At the r²SCAN level, amorphous Si50Al30Ca10Mg10 oxynitride with 30% N (remark: a learned potential made the glass) shows a DC dielectric constant of 7.36. At the r²SCAN level, a-ZrLaOx (Zr:La = 72:28) (remark: a learned potential made the glass) shows a DC dielectric constant of 25.1. At the r²SCAN level, a-As–S (34 at.% As and 66 at.% S) (remark: a learned potential made the glass) shows a DC dielectric constant of 7.81. At the r²SCAN level, amorphous titanium germanium oxide (Ti0.85Ge0.15O2) (remark: a learned potential made the glass) shows a DC dielectric constant of 23.2.